compound, space group, theory, real part of the dielectric constant at a wavelength of 633 nm, imaginary dielectric function ε_2(633 nm)
Zr5Ru4In, P4/mmm, r²SCAN, 3.1, 26
Hf6RhIn2, P-62m, r²SCAN, 2.6, 18
rhombohedral YMg2Au2Zn2, "R-3m, no. 166", r²SCAN, -9.9, 7.3
tetragonal Zr3Ta4, "I4/mmm, no. 139", r²SCAN, -8.2, 15